Simulation summary

Within PET-OMAD-S (machine-learned potential), Sc2TeSe (space group R-3m, No. 166) is found to have a stiffness matrix element C44 of 61.94 GPa, a polycrystalline Poisson's ratio ν (Hill average) of 0.266, an aggregate compressional wave velocity V_P of 4.882 km s⁻¹, a speed of sound (shear waves, polycrystal) of 2.758 km s⁻¹ and a θ_D^el of 326.1 K. Mg2SiO4 (magnesium orthosilicate) (space group P-3m1, No. 164) was studied in rigid-ion Morse (force field), where its stiffness matrix element C44 equals 68.66 GPa, its polycrystalline Poisson's ratio ν (Hill average) equals 0.288, its aggregate compressional wave velocity V_P equals 7.815 km s⁻¹, its speed of sound (shear waves, polycrystal) equals 4.263 km s⁻¹ and its θ_D^el equals 641.1 K. Measurements on Mg2SiO4 (Pnma) find a transverse speed of sound of 5.03 km/s (300 K, isotropic average, from elastic constants). Measurements on Mg2SiO4 (forsterite, Pnma) find a Poisson's ratio of 0.242 and a longitudinal speed of sound of 8.53 km/s (synthetic specimen). Measurements on Mg2SiO4 (olivine, Pnma) find a Debye temperature of 760.2 K (single crystal, 298 K, from elastic constants, Hill average of single-crystal constants, resonance).